| crystal | space group | case | method | remark | calculated band gap [eV] | measured |
|---|---|---|---|---|---|---|
| ZrRuTe | F-43m | +1.6% uniaxial strain along [111] | revTPSS | - | 1.08 | - |
| TaHfInC | P-3m1 | on the lattice of TaNbInC | SCAN | - | 0.00 | - |
| V2In intermetallic | I4/mmm | -3% biaxial strain in (001), no Poisson relaxation | r2SCAN+SOC | - | 0.00 | - |
| magnesium lead tin sulfide Mg2PbSnS4 | Pmm2 | - | hybrid DFT (HSE06) | - | 1.19 | - |
| Pb2ZnSnTe4 | R3m | - | hybrid DFT (HSE06) | - | 0.00 | - |
| Ti3CN2 | P-3m1 | - | HISS+SOC | - | 0.00 | - |
| Cu2IrAg intermetallic | Pmmm | same cell size and shape as Ru2IrAg | hybrid DFT (HSE06) | - | 0.00 | - |
| SrRh3Sn2 intermetallic | P6mm | same cell size and shape as CaRh3Sn2 | SOGGA | - | 0.00 | - |
| potassium lead fluoride K2PbF6 | P-3m1 | - | DFT-PBEsol | - | 3.48 | - |
| In2Al5P3As4 | R3m | same cell size and shape as In2Ga5P3As4 | DFT-PBEsol | - | 1.19 | - |
| half-Heusler LuNiSb | F-43m | at 12 GPa | PBEsol+DMFT | - | 0.20 | - |
| hafnium niobium tin carbide HfNbSnC | P-3m1 | - | r2SCAN+SOC | - | 0.00 | - |
| HfV2Al4 intermetallic | I4/mmm | same cell size and shape as HfV2Ga4 | WC | - | 0.00 | - |
| SrSnP2O8 | C2/m | - | DD-RSH-CAM | - | 8.38 | SrSnP2O8 (phase not stated): optical gap 3.76 eV (UV absorption edge, UV-Vis absorption) |
| La3AuGa2 intermetallic | P4/mmm | - | r2SCAN+D3(BJ)-ATM | - | 0.00 | - |
| PdCuZn intermetallic | I4mm | same cell size and shape as PdAuZn | r2SCAN+rVV10 | - | 0.00 | - |
| LaSbS2F2 | Pmn2_1 | - | DD-r2SCANH | - | 3.03 | - |
| tin indium nitride Sn3InN | Pm-3m | - | HISS | - | 0.00 | - |
| SbNS2Cl6 | Immm | at 2 gigapascals | HISS | - | 3.04 | - |
| TiRuNiAl intermetallic | F-43m | - | PBEsol+DMFT | - | 0.00 | - |
| tantalum silicide TaSi | Pnma | -0.5% axial strain in the [001] direction | OFR2 | - | 0.00 | - |
| magnesium silver chloride MgAgCl3 | P-31m | +1.2% equibiaxial strain in (11-20) | DFT-PBEsol | - | 3.08 | - |
| barium gold phosphide BaAu2P4 | Fddd | +2% equibiaxial strain in (010) | WC | doubtful: the gap is so narrow that the bands may be crossed or inverted | 0.14 | - |
| ordered In0.6Ga0.4Bi | R3m | - | hybrid DFT (HSE06) | - | 0.00 | - |